Q: What does PBEsol give for Sr2MgO2I2 (C2/m)?
A: The harmonic mean of the directional hole effective masses is 1.146 m_e, the VRH shear modulus G is 17.95 GPa, the VRH Young's modulus is 45.96 GPa, the Poisson's ratio from the Hill-averaged bulk and shear moduli is 0.281 and the longitudinal acoustic velocity (polycrystalline average) is 3.515 km s⁻¹.

Task: estimate the TASK result for Mg2VO3 (Immm) (remark: doubtful).
Answer: harmonic mean of the directional hole effective masses 3.649 m_e

Task: estimate the r²SCAN result for Sc4TeSe5 (C2) (+3.6% uniaxial strain along [100]).
Answer: harmonic mean of the directional hole effective masses 0.379 m_e, strain energy 7.272 meV atom⁻¹ and uniaxial tensile stress (negative in compression) 2.598 GPa

Q: What does SCAN give for Al4B3P7 (Imm2) (on the lattice of Al4B3As7)?
A: The harmonic mean of the directional hole effective masses is 0.298 m_e.